Calculated properties

compound, case, theory, remark, "E_a(vacancy hop) − E_a(Cu self-hop), from barrier difference minus vacancy binding [eV]"
Zn on Cu's site in amorphous Cu50Ta50, mean over sites, RPBE on r2SCAN geometries, the same calculation in r2SCAN missed its lab check; a learned potential made the glass; only 2 sites gave a value; sites were chosen for an easy hop of the host's atom, -0.20